DFT results

We ran GGA-PBEsol on Y3ZnNiCuAl3 in P-6, no. 174 and found that its lowest optical phonon at the zone centre (negative if imaginary) is 115.1 cm⁻¹, its resistivity from phonons at 300 K (in the basal plane) is 56.48 μΩ cm, its resistivity from phonons at 300 K (along c) is 35.01 μΩ cm, its electron-phonon coupling constant λ is 0.430 and its electrons' mean free path at 300 K is 3.965 nm.
We ran GGA-PBEsol on Ag4Zn2InGa in Cmmm, no. 65 (+1.5% strain along [001], no Poisson relaxation) and found that its lowest optical phonon at the zone centre (negative if imaginary) is 16.57 cm⁻¹.
In the lab, unstrained V2O5 (Pmmn) shows an electronic permittivity of 4 and a refractive index of 2.42. We ran r2SCAN meta-GGA on B-V2O5 in C2/c (+4.5% biaxial strain in the (010) plane) and found that its lowest optical phonon at the zone centre (negative if imaginary) is 48.89 cm⁻¹, its mean electronic relative permittivity is 7.421 and its long-wavelength refractive index (mean over directions) is 2.724.
When Al4NAsSb2 in R3m, no. 160 is calculated with r2SCAN meta-GGA, the lowest optical phonon at the zone centre (negative if imaginary) is -109.9 cm⁻¹.
We ran GGA-PBEsol on Na2AgF3 in Immm, no. 71 and found that its lowest optical phonon at the zone centre (negative if imaginary) is 75.99 cm⁻¹, its mean electronic relative permittivity is 2.634 and its long-wavelength refractive index (mean over directions) is 1.623.
We ran PET-OMat-S (machine-learned potential) on Pb2SiGe3 in Cm (at 4 GPa) and found that its lowest optical phonon at the zone centre (negative if imaginary) is 29.38 cm⁻¹.
We ran r2SCAN meta-GGA on Cs2Li3At5 in C2/m, no. 12 and found that its lowest optical phonon at the zone centre (negative if imaginary) is 20.47 cm⁻¹.
When TaSi4C4Sn in P3m1 is calculated with PET-OMat-S (machine-learned potential), the lowest optical phonon at the zone centre (negative if imaginary) is 30.14 cm⁻¹.
We ran HSE06 hybrid DFT on CdZn3Hg2S5Se in Cm (+2.4% biaxial strain in the (001) plane) and found that its lowest optical phonon at the zone centre (negative if imaginary) is 22.44 cm⁻¹.
We ran DFT-LDA on BaCuIn in P-6m2, no. 187 and found that its lowest optical phonon at the zone centre (negative if imaginary) is 100.2 cm⁻¹.
When AlB2-type ZrB2 in P6/mmm, no. 191 (-2.4% [1-100] uniaxial strain) is calculated with DFT-LDA, the lowest optical phonon at the zone centre (negative if imaginary) is 460.8 cm⁻¹.
We ran GGA-PBEsol on LuSbSe in I4/mmm, no. 139 (cell parameters taken from ScSbSe) (remark: doubtful: differences from other cells or methods may come from unequal k-meshes, smearings or other settings) and found that its lowest optical phonon at the zone centre (negative if imaginary) is 52.77 cm⁻¹.
When ScIn3Se4Te2 in Cm, no. 8 is calculated with rVV10, the lowest optical phonon at the zone centre (negative if imaginary) is 26.27 cm⁻¹.
When NbCo2Pt in Fm-3m, no. 225 is calculated with HSE03, the lowest optical phonon at the zone centre (negative if imaginary) is 148.7 cm⁻¹.
We ran MACE-MPA-0 (machine-learned potential) on Ta2CuAs4 in P-4m2, no. 115 and found that its lowest optical phonon at the zone centre (negative if imaginary) is 53.19 cm⁻¹.
We ran r2SCAN+D3(BJ) on CdI2-type SiS2 (+0.75% [11-20] uniaxial strain) and found that its lowest optical phonon at the zone centre (negative if imaginary) is 239.7 cm⁻¹.
We ran SevenNet-l3i5 (machine-learned potential) on Ba3Hf2PbO9 in P-3m1, no. 164 and found that its lowest optical phonon at the zone centre (negative if imaginary) is 80.67 cm⁻¹.
We ran r2SCAN meta-GGA on LaPdSi in P-6m2 and found that its lowest optical phonon at the zone centre (negative if imaginary) is 94.37 cm⁻¹.
When Ta3Rh5 in Cmmm, no. 65 (+1.6% biaxial strain parallel to (001)) is calculated with GGA-PBEsol, the lowest optical phonon at the zone centre (negative if imaginary) is 101.0 cm⁻¹.
We ran PET-OMat-S+D3(BJ) (machine-learned potential) on Ga2TeS in P63mc, no. 186 (under an applied pressure of 1 GPa) and found that its lowest optical phonon at the zone centre (negative if imaginary) is 20.68 cm⁻¹.
When CaRhO6I in P312, no. 149 (cell parameters taken from BaRhO6I) is calculated with r2SCAN meta-GGA (remark: doubtful: two programs disagree under PBEsol), the lowest optical phonon at the zone centre (negative if imaginary) is -45.69 cm⁻¹.
We ran GGA-PBEsol on MgCdTe2 in R3m, no. 160 and found that its lowest optical phonon at the zone centre (negative if imaginary) is 33.44 cm⁻¹.
When AlB2-type TiB2 in P6/mmm, no. 191 (-0.75% [11-20] uniaxial strain) is calculated with HSE06 hybrid DFT, the lowest optical phonon at the zone centre (negative if imaginary) is 538.4 cm⁻¹.
When Cu2NiSiO4 in P2/m, no. 10 (+1.6% [001] uniaxial strain) is calculated with HSE06 hybrid DFT, the lowest optical phonon at the zone centre (negative if imaginary) is 108.5 cm⁻¹.